Calculations on Mn3SiSe5 [No. 14] with r2SCAN+rVV10 yield a net spin moment of 0.00 μ_B/atom.
With r2SCAN+rVV10, we obtain for AgBi2Te4 [No. 2] a net spin moment of 0.00 μ_B/atom.